HfNbPd [P4/nmm], (100) surface, 5.1 Å film by r²SCAN => surface energy γ 2.3 J/m^2
Sc₂CoAl₃ [#194] by MACE-MPA-0 (machine-learned potential) => bulk modulus K 109 GPa
Ag2TeI4 [I4/m], (100) surface, 8.0 Å film by HLE17 => theoretical E_g^dir 1.466 eV
FePd7 [Fm-3m], neutral Pd vacancy (next to 12 Pd), 32-atom cell, Fe-rich by N12 (remark: doubtful: it includes the strain energy of another functional's geometry) => formation energy E_f 1.7 eV
ordered Rb₀.₈K₀.₂H [#166] by SevenNet-0 (machine-learned potential) => V/N 27 Å³ per atom
ZrPd₆Bi [#123], Pb replacing Bi, sublattice concentration 1/4 by vdW-DF-cx => average DOS within approximately ±0.4 eV of the Fermi level 0.387 states/eV per atom
Ru5Pt [P-62m], Cu substituting for Ru (next to 3 Pt and 9 Ru), 1 in 30 by HSE06 => substitution energy 1.0 eV
Cs₂HfCl₄Br₂ [#12] by OFR2 (remark: doubtful) => directional harmonic mean hole mass ⟨1/m_h*⟩⁻¹ 3.363 m₀
AsS₂ [#4], Ga replacing As (site 3 of 4), sublattice concentration 1/8 by DD-PBE0 => theoretical maximum gap around the Fermi energy 2.221 eV, theoretical ε(lowest unoccupied) − ε(highest occupied) 2.221 eV
ordered Mg₀.₆₂₅Cd₀.₃₇₅S [#81] by HSE06 => theoretical maximum gap around the Fermi energy 3.517 eV, theoretical ε(lowest unoccupied) − ε(highest occupied) 3.517 eV
VCuGa2 [P4/mmm], Pd substituting for Cu, 1 in 8 by SOGGA => average DOS within approximately ±0.4 eV of the Fermi level 0.469 states/eV per atom
ordered InAs₀.₂Sb₀.₈ [#82], (1 0 0) facet, slab thickness = 20.3 Å by HSE06 => theoretical band-gap energy 0.9 eV
AgHg₂BSe₄ [#82], (1 0 0) facet, slab thickness = 11.5 Å by PET-OMat-S+D3(BJ) (machine-learned potential) => surface energy γ 0.6 J/m^2
Ti4AuIn3 [P4/mmm], (110) surface, 6.2 Å film by HSE06 => theoretical band-gap energy 0.0 eV
Zr₁₀AlSnSb₄ [#5], neutral interstitial Sb, 32-site supercell, all Δμ = 0 relative to the elemental phases by MS1 (remark: doubtful: it includes the strain energy of another functional's geometry) => formation energy E_f 2.9 eV
TiTeSe₄O₁₂ [#2] by PBE0-1/3 => theoretical band-gap energy 4.4 eV
dicesium pentafluoroaluminate [#123] by HSE06 => bulk modulus K 26 GPa
MnFe2Ni3 [C2/m], (100) surface, 3.7 Å film by PBEsol => surface energy γ 2.8 J/m^2
ordered W₀.₆Mo₀.₄S₁.₄Se₀.₆ [#8], sheet, 2-layer-thick film by LDA => effective mass of electrons 0.42 m₀
ordered Ga₀.₆₂₅Al₀.₃₇₅P₀.₆₂₅As₀.₃₇₅ [#6], O replacing P (site 5 of 5), sublattice concentration 1/10 by r²SCAN => lattice parameter a 7.953 Å, b-axis length 3.879 Å, lattice constant c 11.02 Å, average bond length at the dopant site (4 nearest neighbors) 2.231 Å, per-atom volume change ΔV/V_0 -1.701 %
CaFe₂Si₂ [#139], neutral missing Fe atom, 25 atoms per supercell by r²SCAN+rVV10 => average DOS within approximately ±0.4 eV of the Fermi level 0.565 states/eV per atom, spin polarization ratio near the Fermi energy -5.71 %, total magnetic moment per cell 18.16 μB, largest on-site spin moment 2.282 μB
Pd₃Se [#82], (1 0 0) facet, slab thickness = 12.6 Å by HSE06 => theoretical band-gap energy 0.0 eV
La₃ScO [#221], neutral H at an interstitial site, 35 atoms per supercell by HSEsol => average DOS within approximately ±0.4 eV of the Fermi level 0.734 states/eV per atom
PtAg, (10-11) film, t_film ≈ 9 Å, surface ∥ parent {20-21}_hex, Au replacing the outermost Ag by BEEF-vdW => E_vac − E_F 5.3 eV
PtBiSb [#198], neutral Pt-on-Bi antisite defect, 24 atoms per supercell by r²SCAN+D3(BJ)-ATM+SOC => average DOS within approximately ±0.4 eV of the Fermi level 0.329 states/eV per atom
CaSc₄Zn₅ [#123] by r²SCAN+D3(BJ) => V/N 19 Å³ per atom
ordered LaInZnTe₀.₅Se₂.₅ [#6] by HSE06 => enthalpy of formation -1.2 eV atom⁻¹
Sc₂SiGeO₇ [#74] by SevenNet-l3i5 (machine-learned potential) => bulk modulus K 227 GPa
Ta₆CrRu [#139] by r²SCAN => enthalpy of formation -0.1 eV atom⁻¹
In₂Sn [#12] by r²SCAN => shortest interatomic distance 3.215 Å
TiNbMoCo [#216], Ni replacing Co, sublattice concentration 1/8 by SOGGA (remark: doubtful) => total magnetic moment per cell 0.010 μB, largest on-site spin moment 0.002 μB
CsRbCd2P2 [P-3m1], (11-20) surface, 8.8 Å film by PBEsol => ionization energy 3.5 eV